Na₄TiP₂O₉ (space group Cmme), +2% uniaxial deformation along [001] by PBEsol => maximum first-shell bond length around phosphorus 1.577 Å, avg. transverse strain εT -0.440 %
MnCoP (space group Pnma) by PBE => maximum first-shell bond length around phosphorus 2.518 Å
VMo₃P₄ (space group Pmm2), +1% uniaxial deformation along [001] by PBE => maximum first-shell bond length around phosphorus 2.487 Å, avg. transverse strain εT -0.239 %
K₂MnPI (space group Ima2) by PBE (remark: not the ground state) => maximum first-shell bond length around phosphorus 2.365 Å
SiPBr (space group Ima2), +1% uniaxial deformation along [001] by PBE+D3(BJ) => maximum first-shell bond length around phosphorus 2.155 Å, avg. transverse strain εT -0.417 %
Al₂GaP₃ (space group Cc), ε_biax = +3% in the (001) plane by PBEsol => maximum first-shell bond length around phosphorus 2.415 Å, strain perpendicular to the (001) plane -1.507 %
MoFeP (space group Pnma), +1% uniaxial deformation along [001] by PBEsol => maximum first-shell bond length around phosphorus 2.572 Å, avg. transverse strain εT -0.276 %
ordered In₀.₇₅Ga₀.₂₅P (space group Cm), ε_biax = +1.5% in the (001) plane by PBE => maximum first-shell bond length around phosphorus 2.612 Å, strain perpendicular to the (001) plane -1.166 %
ordered Ta₀.₅Nb₀.₅As₀.₅P₀.₅ (space group Imm2), +1.5% uniaxial deformation along [100] by PBEsol => maximum first-shell bond length around phosphorus 2.555 Å, avg. transverse strain εT -0.469 %
In₇P₆As (space group Imm2), -1% uniaxial deformation along [001] by PBE => maximum first-shell bond length around phosphorus 2.584 Å, avg. transverse strain εT 0.349 %
ordered GaP₀.₂₅As₀.₂₅Sb₀.₅ (space group Cm), ε_biax = -3% in the (001) plane by PBE => maximum first-shell bond length around phosphorus 2.430 Å, strain perpendicular to the (001) plane 2.104 %
BiAlPAs (space group Pmm2), at 2 GPa by PBEsol => maximum first-shell bond length around phosphorus 2.345 Å, relative change in volume ΔV/V0 -3.258 %
ordered In₀.₆Ga₀.₄P₀.₂As₀.₈ (space group Imm2) by PBE => maximum first-shell bond length around phosphorus 2.591 Å
As₂P₅I₃ (space group Cm), at 2 GPa by PBE+D3(BJ) => maximum first-shell bond length around phosphorus 2.485 Å, relative change in volume ΔV/V0 -10.12 %
LiFeP2O7 (space group P21), -1% uniaxial strain along [001] by PBE (remark: not the ground state) => maximum first-shell bond length around phosphorus 1.624 Å, avg. transverse strain εT 0.366 %
ordered GaP₀.₅As₀.₅ (space group Cm), ε_biax = -2% in the (100) plane by r2SCAN => maximum first-shell bond length around phosphorus 2.361 Å, strain perpendicular to the (100) plane 1.137 %
ordered Ga₀.₇₅Al₀.₂₅P (space group Amm2), at 4.5 GPa by PBEsol => maximum first-shell bond length around phosphorus 2.325 Å, relative change in volume ΔV/V0 -4.639 %
ordered Ta₀.₅Nb₀.₅P (space group Imm2) by r2SCAN => maximum first-shell bond length around phosphorus 2.540 Å
ordered InP₀.₂₅As₀.₅Sb₀.₂₅ (space group Pm), ε_biax = +1.5% in the (001) plane by PBEsol => maximum first-shell bond length around phosphorus 2.640 Å, strain perpendicular to the (001) plane -0.904 %
maricite-type NaMnPO₄, ε_biax = -1% in the (100) plane by r2SCAN (remark: not the ground state) => maximum first-shell bond length around phosphorus 1.556 Å, strain perpendicular to the (100) plane 1.065 %
Al₆N₅P (space group Cm), ε_biax = -1% in the (001) plane by PBE => maximum first-shell bond length around phosphorus 2.244 Å, strain perpendicular to the (001) plane 0.744 %
ZnAl₂P₂I₂ (space group C2), ε_biax = +2% in the (001) plane by PBE => maximum first-shell bond length around phosphorus 2.337 Å, strain perpendicular to the (001) plane -1.379 %
CdAuP₃ (space group C2/m), ε_biax = -2% in the (010) plane by PBEsol => maximum first-shell bond length around phosphorus 2.597 Å, strain perpendicular to the (010) plane 1.500 %
GaAlBP3 (space group C2221) by PBE => maximum first-shell bond length around phosphorus 2.031 Å